{"formula": "the reaction 13 Al(CH3CH(CH2)CH3)3(g) + 9/2 [Cu(Me-amd)]2(g) → Cu9Al4(s) + 9 Al(CH3CH(CH2)CH3)2(Me-amd)(g) + 21 CH3C(CH2)CH3(g) + 21/2 H2(g)", "case": "Me-amd: N,N'-dimethylacetamidinate", "xc": "ωB97M(2) with measured sublimation enthalpies and rev-vdW-DF2's formation energy of the solid", "remark": "the same calculation in ωB97M-V missed its lab check", "ΔHr at 298 K [eV]": -3.72}
{"formula": "layered hexagonal (held flat) ZnO", "case": "clamped to the wurtzite phase's (0001) plane at +2% biaxial strain", "xc": "HSE06 on r2SCAN+rVV10 geometries", "remark": "not checked against measurements", "anion-aligned VBM shift from the wurtzite film [eV]": 0.12, "anion-aligned CBM shift from the wurtzite film [eV]": 0.40}
{"formula": "elementary step CH₃CC* → CH₂CC* + H* on the Si-terminated (011) surface of PtSi (axes b < a < c)", "xc": "harmonic transition-state theory on r2SCAN+rVV10//rev-vdW-DF2", "remark": "the same calculation in rev-vdW-DF2 missed its lab check on barriers", "log10 of the rate constant of the forward reaction in s⁻¹ at 200 °C": 0.3, "log10 of the rate constant of the forward reaction in s⁻¹ at 300 °C": 2.3, "log10 of the rate constant of the forward reaction in s⁻¹ at 400 °C": 3.8, "log10(k_rev/s⁻¹) at 300 °C, per site at unit coverages": -1.2}
{"formula": "W(110) with a terrace I coverage of 0.9 nm⁻²", "case": "etch step *WI2 + *I → WI3(g) (the W is an adatom, and takes I from the terrace), surface unit cell of 1.13 nm²", "xc": "RPBE//r2SCAN+rVV10", "remark": "not checked against measurements; other bonds change too; the open-shell product is less sure", "largest cumulative energy rise from any state to a later one on the reaction and desorption pathway [eV]": 5.37}
{"formula": "amorphous oxide with a metal composition of In:Ga:Zn = 10:1:1", "case": "O atom (bonded to 4 In; to 3 In without the defect; 3.62 Å from the defect) at interstitial H (charge -1; as a hydroxyl; nearest metals In at 2.6 Å, Ga at 2.6 Å, Ga at 2.8 Å, In at 2.8 Å and In at 3.1 Å)", "xc": "r2SCAN meta-GGA", "remark": "not checked against measurements; a learned potential made the glass; it may ionize in a larger cell; metals trap two of the electrons, and in HSE06 such forms are almost never as stable as charge +1; includes a lasting rearrangement of the glass; without the cell's charged background, about 0.2 eV higher per unit of positive charge; with the core hole its sign may differ", "initial-state chemical shift of the O 1s binding energy from its mean in the defect-free film [eV]": -0.06, "defect-induced initial-state shift in the O 1s binding energy of the same atom [eV]": 0.02}
{"formula": "amorphous InGaZnO4 (cooled at 3 K/ps)", "case": "O atom (bonded to 2 In, 1 Ga and 1 Zn at 1.85 to 2.31 Å), defect-free, quenched sample 4", "xc": "r2SCAN meta-GGA", "remark": "such values missed their lab check; a learned potential made the glass", "C_Q(¹⁷O) [MHz]": 2.57, "electric field gradient asymmetry parameter": 0.59}
{"formula": "GaMe3 adsorbed on bare hexagonal La2O3(0001)", "case": "coverage 0.83 per nm², intact", "xc": "r2SCAN+rVV10", "deformation energy of the surface [eV]": 0.14, "adsorbate contribution to the deformation energy [eV]": 0.36, "E_int between the deformed adsorbate and surface [eV]": -2.35, "nonlocal dispersion contribution to the adsorption energy [eV]": -0.43}
{"formula": "cubic In₂O₃", "case": "fluorine-nitrogen pair (F_O–N_O), charge-state-specific ground-state geometry", "xc": "HSE06 hybrid DFT", "remark": "the supercell may bias an open shell's anisotropy; a charge isn't stable at this strain; not checked against measurements", "strain-induced change in formation energy of the defect in charge state +1 with the Fermi level at the valence band maximum, most favourable orientation, (001) biaxial strain of -2% [meV]": 79, "strain-induced change in formation energy of the defect in charge state +1 with the Fermi level at the valence band maximum, most favourable orientation, (001) biaxial strain of +2% [meV]": -131, "formation energy at -1% strain under [110] uniaxial stress relative to the unstrained crystal, charge state +1, energetically most favourable orientation, Fermi level at the valence band maximum [meV]": 0}